At the HSEsol level, the Au-Cu-Zn compound AuCuZn₂ (Pmmn) shows a calculated electronic band gap of 0.0 eV.